DFT results

[harmonic transition-state theory on optB88-vdW//rev-vdW-DF2] dissociation step *CHNC(CH3)NC → *CH3C(N)NC + *CH on the (111) facet of Ir (remark: the same calculation in rev-vdW-DF2 missed its lab check on barriers): log10(k_f/s⁻¹) at 200 °C = -1.8, log10(k_f/s⁻¹) at 300 °C = 0.9, log10(k_f/s⁻¹) at 400 °C = 2.8, log10 of the reverse rate constant in s⁻¹ at 300 °C, per site at unit coverages = 1.1
[harmonic transition-state theory on rev-vdW-DF2] splitting of chemisorbed SiCl3CH3 into adsorbed SiCl2CH3 and a chlorine adatom on Si-terminated TaSi2(10-12) (remark: this method missed its lab check on barriers): log10(k_f/s⁻¹) at 200 °C = 6.1, log10(k_f/s⁻¹) at 300 °C = 7.1, log10(k_f/s⁻¹) at 400 °C = 7.9, log10 of the reverse rate constant in s⁻¹ at 300 °C, per site at unit coverages = 0.5, reactive sticking coefficient at 300 °C (log10) = -5.6
[harmonic transition-state theory on optB88-vdW//rev-vdW-DF2] bond scission of adsorbed CH2CHCC that gives CHCHCC* and H* on molybdenum (110) (remark: the same calculation in rev-vdW-DF2 missed its lab check on barriers): log10(k_f/s⁻¹) at 200 °C = 8.5, log10(k_f/s⁻¹) at 300 °C = 9.4, log10(k_f/s⁻¹) at 400 °C = 10.0, log10 of the reverse rate constant in s⁻¹ at 300 °C, per site at unit coverages = 5.6
[harmonic transition-state theory on r²SCAN+rVV10//rev-vdW-DF2] the reaction Ru(Cp)* → Ru* + (Cp)* on Ru(0001) (remark: the same calculation in rev-vdW-DF2 missed its lab check on barriers; DFT didn't follow the whole path): log10(k_f/s⁻¹) at 200 °C = 2.5, log10(k_f/s⁻¹) at 300 °C = 4.1, log10(k_f/s⁻¹) at 400 °C = 5.2, log10 of the reverse rate constant in s⁻¹ at 300 °C, per site at unit coverages = 4.0
[harmonic transition-state theory on r²SCAN+rVV10//rev-vdW-DF2] the reaction Al(EtCp)(CH3)* → Al(EtCp)* + CH3* on Al-terminated RuAl(100) (remark: the same calculation in rev-vdW-DF2 missed its lab check on barriers): log10(k_f/s⁻¹) at 200 °C = -3.6, log10(k_f/s⁻¹) at 300 °C = -0.6, log10(k_f/s⁻¹) at 400 °C = 1.5, log10 of the reverse rate constant in s⁻¹ at 300 °C, per site at unit coverages = 2.7
[harmonic transition-state theory on r²SCAN+rVV10//rev-vdW-DF2] bond scission of adsorbed CHCO that gives CHC* and O* on copper (111) (remark: the same calculation in rev-vdW-DF2 missed its lab check on barriers): log10(k_f/s⁻¹) at 200 °C = -10.9, log10(k_f/s⁻¹) at 300 °C = -6.9, log10(k_f/s⁻¹) at 400 °C = -4.1, log10 of the reverse rate constant in s⁻¹ at 300 °C, per site at unit coverages = -0.8
[harmonic transition-state theory on RPBE//rev-vdW-DF2] dissociation step *CH3CH → *CH3 + *CH on the (111) facet of Rh: log10(k_f/s⁻¹) at 200 °C = 2.3, log10(k_f/s⁻¹) at 300 °C = 4.2, log10(k_f/s⁻¹) at 400 °C = 5.5, log10 of the reverse rate constant in s⁻¹ at 300 °C, per site at unit coverages = 4.3
[harmonic transition-state theory on r²SCAN+rVV10//rev-vdW-DF2] EtCp–SiH3 bond scission in adsorbed cyclo[C(CH2CH3)(SiH3)CHCHCHCH] on Ni/Si-terminated NiSi(111) (both fragments adsorbed) (remark: the same calculation in rev-vdW-DF2 missed its lab check on barriers; a much lower path may exist; only an estimate, as no saddle converged): log10(k_f/s⁻¹) at 200 °C = -2.9, log10(k_f/s⁻¹) at 300 °C = 0.3, log10(k_f/s⁻¹) at 400 °C = 2.6, log10 of the reverse rate constant in s⁻¹ at 300 °C, per site at unit coverages = -12.0, reactive sticking coefficient at 300 °C (log10) = -1.4
[harmonic transition-state theory on r²SCAN+rVV10//rev-vdW-DF2] SiHI_ads → SiH_ads + I_ads on silicon-terminated TiSi2(111) with the C54 structure (remark: the same calculation in rev-vdW-DF2 missed its lab check on barriers): log10(k_f/s⁻¹) at 200 °C = 7.6, log10(k_f/s⁻¹) at 300 °C = 8.5, log10(k_f/s⁻¹) at 400 °C = 9.1, log10 of the reverse rate constant in s⁻¹ at 300 °C, per site at unit coverages = 8.2
[harmonic transition-state theory on optB88-vdW//rev-vdW-DF2] surface step AlH2(N(CH3)2)* → AlH(N(CH3)2)* + H* on the Al-terminated Al3Ti(110) surface (remark: the same calculation in rev-vdW-DF2 missed its lab check on barriers): log10(k_f/s⁻¹) at 200 °C = 9.4, log10(k_f/s⁻¹) at 300 °C = 10.1, log10(k_f/s⁻¹) at 400 °C = 10.7, log10 of the reverse rate constant in s⁻¹ at 300 °C, per site at unit coverages = 10.5, reactive sticking coefficient at 300 °C (log10) = 0.0